Calculated properties

Q: What does HSE06 give for ZrMo₅Ge₂ in P4̄m2?
A: The DOS near EF (about ±0.2 eV) is 0.391 states/eV per atom.